Task: estimate the GGA-PBE result for Re2Ag [No. 65].
Answer: density of states within about 0.2 eV of the Fermi energy 0.915 states/eV per atom

Task: estimate the GGA-PBE result for RhCo [No. 166] ((11-20) plane strained biaxially by +3.6%).
Answer: density of states within about 0.2 eV of the Fermi energy 1.446 states/eV per atom, average Fermi velocity 3.386 10⁵ m/s, electron spin polarization in an energy window around EF -43.41 %, maximum local spin moment 1.994 Bohr magnetons, E_strained − E_unstrained 39.58 meV/atom and average of the two in-plane principal stresses (tension taken as positive) 13.10 GPa

Task: estimate the GGA-PBEsol result for lutetium nickel borocarbide (LuNi2B2C) [No. 139].
Answer: density of states within about 0.2 eV of the Fermi energy 0.494 states/eV per atom

Q: What does LDA give for 1T-platinum diselenide (uniaxial [1-100] strain of -2.4%)?
A: The density of states within about 0.2 eV of the Fermi energy is 0.247 states/eV per atom, the E_strained − E_unstrained is 4.181 meV/atom and the uniaxial stress (tension positive) is -2.709 GPa.

Q: What does GGA-PBEsol give for B2 CoFe [Pm-3m]?
A: The density of states within about 0.2 eV of the Fermi energy is 0.825 states/eV per atom, the average Fermi velocity is 3.618 10⁵ m/s, the electron spin polarization in an energy window around EF is -62.20 % and the maximum local spin moment is 2.715 Bohr magnetons.
Measurements on CoFe (Pm-3m) find an ordered moment of 2.9 μB (for Fe).

Q: What does GFN1-xTB (tight binding) give for germanium-IV?
A: The density of states within about 0.2 eV of the Fermi energy is 0.168 states/eV per atom, the G_VRH is 33.68 GPa, the modulus of elasticity (Hill average) is 85.77 GPa, the energy relative to the lonsdaleite phase is 129.8 meV/atom, the νH is 0.273 and the HV (empirical estimate) is 5.086 GPa.
Measurements on Ge (Fd-3m) find a shear modulus of 55.7 GPa (isotropic average), a Young's modulus of 141 GPa (orientation average) and a microindentation hardness of 7.85 GPa (single crystal). Measurements on Ge (diamond, Fd-3m) find a Poisson's ratio of 0.27 (300 K).

Task: estimate the TPSS result for LaAl2Pb2 [No. 164] (remark: doubtful).
Answer: density of states within about 0.2 eV of the Fermi energy 0.514 states/eV per atom

Task: estimate the AM05 result for In2Al2PBi3 [Pmm2] (on the lattice of In2Al2PSb3) (remark: doubtful).
Answer: density of states within about 0.2 eV of the Fermi energy 0.020 states/eV per atom

Task: estimate the GGA-PBE result for Mn3Fe3SnGe [P-6m2].
Answer: density of states within about 0.2 eV of the Fermi energy 0.807 states/eV per atom, electron spin polarization in an energy window around EF 24.81 % and maximum local spin moment 1.891 Bohr magnetons

Q: What does GGA-PBEsol give for Ta4Si3Ge [Pmmm]?
A: The density of states within about 0.2 eV of the Fermi energy is 0.419 states/eV per atom.

Q: What does GGA-PBEsol give for ThCr2Si2-type BaNi2As2?
A: The density of states within about 0.2 eV of the Fermi energy is 0.775 states/eV per atom.

Task: estimate the GGA-PBE result for YMg2 [No. 227].
Answer: density of states within about 0.2 eV of the Fermi energy 1.105 states/eV per atom

Q: What does LAK give for MoC [Cmcm]?
A: The density of states within about 0.2 eV of the Fermi energy is 0.466 states/eV per atom and the average Fermi velocity is 6.258 10⁵ m/s.

Task: estimate the GGA-PBEsol result for LaBiCuS4 [No. 107] (pressurized to 15 GPa).
Answer: density of states within about 0.2 eV of the Fermi energy 0.135 states/eV per atom

Task: estimate the GGA-PBEsol result for ZrCuSi2 [P4/nmm].
Answer: density of states within about 0.2 eV of the Fermi energy 0.397 states/eV per atom

Task: estimate the GGA-PBE result for CrMnO3 [No. 148].
Answer: density of states within about 0.2 eV of the Fermi energy 0.567 states/eV per atom, electron spin polarization in an energy window around EF 87.69 % and maximum local spin moment 3.422 Bohr magnetons

Q: What does LDA give for Ru2Rh [No. 15] (uniaxial [001] strain of +1.2%)?
A: The density of states within about 0.2 eV of the Fermi energy is 0.838 states/eV per atom, the E_strained − E_unstrained is 2.273 meV/atom and the uniaxial stress (tension positive) is 5.072 GPa.

Q: What does GGA-PBE give for Ag2Ni3P [R-3m]?
A: The density of states within about 0.2 eV of the Fermi energy is 0.703 states/eV per atom.

Q: What does LDA give for MoN [P63/mmc] (-1.6% biaxial strain in the (0001) plane)?
A: The density of states within about 0.2 eV of the Fermi energy is 0.396 states/eV per atom.

Q: What does GGA-PBEsol give for TaVN2 [No. 187] ((0001) plane strained biaxially by -2%)?
A: The density of states within about 0.2 eV of the Fermi energy is 0.070 states/eV per atom, the E_strained − E_unstrained is 20.18 meV/atom and the average of the two in-plane principal stresses (tension taken as positive) is -17.18 GPa.

Task: estimate the WC result for Zr2InC [No. 194] (cell parameters taken from Ti2InC).
Answer: density of states within about 0.2 eV of the Fermi energy 0.347 states/eV per atom

Task: estimate the GGA-PBE result for AlB4N4P [R3m].
Answer: density of states within about 0.2 eV of the Fermi energy 0.035 states/eV per atom

Task: estimate the rVV10 result for hcp silver.
Answer: density of states within about 0.2 eV of the Fermi energy 0.294 states/eV per atom and average Fermi velocity 13.19 10⁵ m/s

Q: What does LAK give for CaNi2Si2 [No. 139]?
A: The density of states within about 0.2 eV of the Fermi energy is 0.560 states/eV per atom.